First-principles data

When the gas-phase dissociative ionization e⁻ + Cu(nacnac)(OH2) → Cu(nacnac)⁺ + H2O + 2 e⁻ (nacnac: N,N'-dimethyl-2,4-pentanediiminato) is calculated with r²SCAN-D4//ωB97X-D3(BJ) (remark: not checked against measurements), the 0 K thermochemical limit for the reaction is 7.00 eV.

When a Ga atom (bonded to 4 O at 1.79 to 1.91 Å) in amorphous ternary oxide containing indium and gallium in a mole ratio of 1 to 2 (defect-free, quenched sample 4) is calculated with r²SCAN with semicore states (remark: such values missed their lab check; a learned potential made the glass), the C_Q (e²qQ/h) of ⁷¹Ga is 16.7 MHz.

We ran r²SCAN on HSE06 geometries on the Si-Ge pair (Si_Zr–Ge_Zr) in baddeleyite (ZrO2) (charge -1, spin 1/2, about C1 symmetry, nucleus: Zr with 7 O at 2.05 to 2.27 Å, 3.64 Å from the atom with the most spin) (remark: this charge is never the stable one; the isotropic part lacks core polarization; in a test radical the isotropic part was over 25% off the all-electron value) and found that its b(⁹¹Zr) (axial hf coupling, A∥ = a + 2b) is -1.14 MHz.

We ran optB88-vdW//rev-vdW-DF2 on Co(cyclo[C(CHCH3)CHCHCHCH])(EtCp) adsorbed on Co/Si-terminated CoSi2(110) (remark: the same calculation in rev-vdW-DF2 missed its lab check) and found that its E_form (ref. Co(s), CH4(g), H2(g)) is 13.09 eV.

When an O atom (bonded to 2 In and 2 Ga; 2.71 Å from the defect) at an O vacancy holding two H (charge 0; as two H on metals; the missing O was bonded to 2 In, 1 Ga and 1 Zn; nearest metals Zn at 1.7 Å, Ga at 2.0 Å, In at 2.8 Å, In at 2.8 Å and In at 3.2 Å) in amorphous In-Ga-Zn oxide (In:Ga:Zn = 3:2:1) is calculated with r2SCAN (remark: such values missed their lab check; a learned potential made the glass; includes a lasting rearrangement of the glass), the oxygen-17 quadrupolar coupling C_Q is 3.97 MHz and the electric field gradient asymmetry parameter is 0.64.

We ran r2SCAN on a normal Si-Si bond in the near-interface region of SiO2 on (001)-oriented Si (model 3) (1.6 Å into the Si from interface 1, total charge 0, reaction: Si-Si + H2S → Si-SH + H-Si) (remark: one path at one site in one model; an end point may not be fully relaxed; more than one step, with one saddle converged; not checked against measurements) and found that its E_TS − E_IS is 2.05 eV.

When a single adatom of S on a one-layer-thick WS2 sheet is calculated with transition-state theory on HSE06//r²SCAN+rVV10 with r²SCAN+rVV10's prefactor (remark: the same calculation in r2SCAN+rVV10 missed its lab check on barriers; assumes that the spin changes freely along the path), the rate constant k_hop(25 °C) per path, easiest direction is 1.1e-11 s⁻¹, the rate constant k_hop(100 °C) per path, easiest direction is 9.5e-07 s⁻¹, the rate constant k_hop(250 °C) per path, easiest direction is 0.39 s⁻¹ and the rate constant k_hop(400 °C) per path, easiest direction is 510 s⁻¹.

We ran r2SCAN on interstitial H next to interstitial O in HfO2 (Pca21) (charge -1, at a 3-fold site of O, C1 symmetry, atom: the defect's H, with 1 O and 2 Hf as neighbours) and found that its Einstein frequency along the stiffest axis (all other atoms fixed) is 3186 cm^-1, its Einstein wavenumber along the intermediate principal axis (all other atoms fixed) is 1086 cm^-1 and its lowest principal Einstein frequency of the atom with the rest of the lattice held fixed is 877 cm^-1.

When Ru incorporated on the Ti sublattice (Ru_Ti) in rhombohedral BaTiO3 is calculated with HSE06, the distance between Ru and its nearest neighbor O in the -2 charge state is 2.11 Å and the Ru off-site displacement, q = -2 is 0.17 Å.

We ran optB86b-vdW on r²SCAN geometries on Os incorporated on the Al sublattice (Os_Al) in titanium aluminum nitride Ti2AlN (#194) (remark: not checked against measurements) and found that its solution energy of Os relative to bulk Os and bulk Al is 0.76 eV.

When the vacancy-Se pair (V_Ga–Se_As) in gallium arsenide GaAs (in its lowest form at each charge) is calculated with HSE06, the lowest principal elastic dipole moment at charge -1 and E_F = E_v (positive sign: defect expands the lattice) is -8.9 eV, the intermediate principal value of the elastic dipole tensor (positive = expansive) for charge state -1, Fermi level at the VBM is -3.7 eV and the largest elastic dipole eigenvalue at charge -1, Fermi energy at the valence-band maximum (positive if the lattice expands) is -2.4 eV.

We ran binary-encounter-Bethe (BEB) theory on Hartree-Fock orbitals with an ωB97M-V threshold on gaseous Mo(vtms)(CO)5 (name: pentacarbonyl(vinyltrimethylsilane)molybdenum) (remark: not checked against measurements) and found that its peak electron-impact total ionization cross section (TICS) is 33.6 Å² and its electron energy at the ionization cross section maximum is 82 eV.

When vanadium incorporated on the Si sublattice paired with Mg incorporated on the Si sublattice in 4H-SiC (#186) (4H polytype, charge +1, Cs symmetry, local vibrational mode: the highest of 4, mostly of atoms other than the defect's Mg, in a phonon gap) is calculated with PBEsol at r²SCAN's lattice (remark: its lab check passed, but had no case like this), the wave number within the harmonic approximation is 653 cm^-1.

When the etch step (*O)2SiCl2 + HCl(g) + H2O(g) → (*O)SiCl3 + *OH + H2O(g) (HCl breaking the Si-O back bond, with H2O as the proton's relay; once the site has reacted with 1 HCl) on α-cristobalite SiO2(101) with 4.9 Cl per nm² (1.63 nm² cell) is calculated with r²SCAN+rVV10 (remark: charges from the smooth valence density), the net atomic charge of the reacting Si in the TS from Bader analysis is 3.02 e and the net atomic charge of the reacting Cl in the TS from Bader analysis is -0.66 e.

We ran transition-state theory on rev-vdW-DF2//r²SCAN+rVV10 on the reaction N-WF3(NH2)2* + NH3 → N-WF2(NH2)3* + HF (co-reactant's ligand exchange; following N-H* + WF6 → N-WF5* + HF and then N-WF5* + NH3 → N-WF4(NH2)* + HF and then N-WF4(NH2)* + NH3 → N-WF3(NH2)2* + HF; the grafted W is bonded to one N of the surface; one surface proton has also moved) on β-Si3N4(0001) functionalized with 6.0 NH2 and 6.0 NH per square nanometer (1.50 nm² cell) (remark: r2SCAN+rVV10 missed its lab check on barriers; a higher saddle may lie on the way; other bonds change too; the products lie above the transition state) and found that its base-10 logarithm of the forward reaction rate constant (s⁻¹) from the adsorbed complex at 100 °C is 4.3, its base-10 logarithm of the forward reaction rate constant (s⁻¹) from the adsorbed complex at 200 °C is 6.5, its base-10 logarithm of the forward reaction rate constant (s⁻¹) from the adsorbed complex at 300 °C is 8.0 and its base-10 logarithm of the forward reaction rate constant (s⁻¹) from the adsorbed complex at 400 °C is 9.1.

We ran r2SCAN on an extra Mg atom in amorphous Ni60Nb40 (relaxed from the largest voids, mean over sites) (remark: a learned potential made the glass) and found that its Bader partial charge of magnesium at rest, not at the saddle point is 1.54 e, its Bader atomic volume of Mg in the relaxed resting position is 5.2 Å³, its m_Mg at the local minimum is 0 Bohr magnetons and its equilibrium distance between Mg and the closest atom is 2.44 Å.